First-principles data

Ta3Nb3AsP5 (Cm), -2.4% uniaxial strain along [001]
functional: PBEsol
E_strained − E_unstrained: 7.145 meV per atom
axial stress under uniaxial loading (tensile positive): -5.922 GPa

tetragonal ZrSi₃O₈ (P4̄m2), biaxially strained by +3% in the (001) plane, cell otherwise fixed
functional: PBEsol
E_strained − E_unstrained: 25.97 meV per atom
half-trace of the in-plane stress tensor (compression negative): 6.816 GPa

B3N2P (Cm), -2.4% uniaxial strain along [010]
functional: MACE-MPA-0+D3(BJ) (machine-learned potential)
remark: doubtful: it relaxed to a cell whose proportions differ from the given one's by over 8%
E_strained − E_unstrained: 4.054 meV per atom
axial stress under uniaxial loading (tensile positive): -7.273 GPa

monoclinic SnWO₅ (Pm), biaxially strained by +1% in the (001) plane, cell otherwise fixed
functional: PBEsol
E_strained − E_unstrained: 3.079 meV per atom
half-trace of the in-plane stress tensor (compression negative): 4.018 GPa

Cs3KRb2Cl3Br3 (Cmm2), +3.6% biaxial strain in the (010) plane
functional: PET-OMat-S (machine-learned potential)
E_strained − E_unstrained: 6.163 meV per atom
half-trace of the in-plane stress tensor (compression negative): 0.692 GPa

rhombohedral indium sulfide (R3̄m), biaxially strained by +1.5% in the (0001) plane, cell otherwise fixed
functional: PET-OMat-S+D3(BJ) (machine-learned potential)
E_strained − E_unstrained: 4.710 meV per atom
half-trace of the in-plane stress tensor (compression negative): 2.156 GPa

monoclinic Sc₂InN₃ (C2/m), (001) biaxial strain, ε = +2.4%
functional: PBEsol
remark: doubtful: it includes the strain energy of another functional's geometry
E_strained − E_unstrained: 24.64 meV per atom

trigonal TiSn₂S₆ (P3̄m1), (0001) biaxial strain, ε = +1.6%
functional: CHGNet 0.3.0+D3(BJ) (machine-learned potential)
E_strained − E_unstrained: 3.440 meV per atom
half-trace of the in-plane stress tensor (compression negative): 1.700 GPa

gamma-TaNO, (001) biaxial strain, ε = +0.8%
functional: r2SCAN
E_strained − E_unstrained: 2.459 meV per atom
half-trace of the in-plane stress tensor (compression negative): 3.911 GPa

beta-lead dioxide (P4₂/mnm), +1.6% [110] uniaxial strain
functional: WC
E_strained − E_unstrained: 2.007 meV per atom
axial stress under uniaxial loading (tensile positive): 2.702 GPa

zinc telluride, (001) biaxial strain, ε = -1.5%
functional: PBE+D3
E_strained − E_unstrained: 2.639 meV per atom
half-trace of the in-plane stress tensor (compression negative): -0.996 GPa

SnGeSi4O12 (C2), -2.4% biaxial strain in the (001) plane
functional: MS2
remark: doubtful: it includes the strain energy of another functional's geometry
E_strained − E_unstrained: 3.821 meV per atom

trigonal Pt₂NiCuAl₅ (P3m1), -0.75% [0001] uniaxial strain
functional: PET-MAD-S 1.6 (machine-learned potential)
E_strained − E_unstrained: 0.304 meV per atom
axial stress under uniaxial loading (tensile positive): -0.761 GPa

tetragonal sodium disilicate (P4/mmm), biaxially strained by +1% in the (100) plane, cell otherwise fixed
functional: PBEsol
E_strained − E_unstrained: 1.461 meV per atom
half-trace of the in-plane stress tensor (compression negative): 2.363 GPa

monoclinic WRu₃O₈ (P2/m), (001) biaxial strain, ε = +3%
functional: r2SCAN
E_strained − E_unstrained: 15.94 meV per atom
half-trace of the in-plane stress tensor (compression negative): 8.039 GPa

rutile MgF2 (P42/mnm), -3% uniaxial strain along [100]
functional: PBEsol
E_strained − E_unstrained: 2.447 meV per atom
axial stress under uniaxial loading (tensile positive): -2.101 GPa

tetragonal rubidium tetrachloropalladate (P4/mmm), biaxially strained by +2.4% in the (001) plane, cell otherwise fixed
functional: PET-MAD-S 1.6 (machine-learned potential)
E_strained − E_unstrained: 3.453 meV per atom
half-trace of the in-plane stress tensor (compression negative): 0.661 GPa

MoSSe, sheet, +3% biaxial strain in its plane
functional: LDA
E_strained − E_unstrained: 25.53 meV per atom
average in-plane stress σ2D (+ tensile, − compressive): 4.353 N/m

Ba2In2O5 (Ima2), -0.75% uniaxial strain along [100]
functional: PBEsol
E_strained − E_unstrained: 0.278 meV per atom
axial stress under uniaxial loading (tensile positive): -0.661 GPa

Hf3ZrN4 (R-3m), +3% biaxial strain in the (10-10) plane, other dimensions held
functional: SevenNet-l3i5 (machine-learned potential)
E_strained − E_unstrained: 36.84 meV per atom
half-trace of the in-plane stress tensor (compression negative): 15.62 GPa

tetragonal ordered Sn₀.₅Ge₀.₅Pb₃ (P4̄2m), biaxially strained by +1.5% in the (001) plane, cell otherwise fixed
functional: PET-MAD-S 1.6 (machine-learned potential)
E_strained − E_unstrained: 4.002 meV per atom
half-trace of the in-plane stress tensor (compression negative): 1.080 GPa

HfSnS₂Se₂, free-standing 2D crystal, uniaxial strain of +1% parallel to the shortest primitive vector
functional: PBEsol
E_strained − E_unstrained: 0.741 meV per atom
uniaxial membrane stress (negative in compression): 0.655 N/m

monoclinic ordered NiGe₀.₅Si₀.₅ (P2₁/m), +1% [010] uniaxial strain
functional: SevenNet-0 (machine-learned potential)
E_strained − E_unstrained: 0.151 meV per atom
axial stress under uniaxial loading (tensile positive): 0.374 GPa

monoclinic ordered Ge₀.₅Si₀.₅O₂ (P2₁/c), uniaxial [001] strain of +1.5%, laterally clamped
functional: rigid-ion Morse (force field)
E_strained − E_unstrained: 2.829 meV per atom
axial stress under uniaxial loading (tensile positive): 6.735 GPa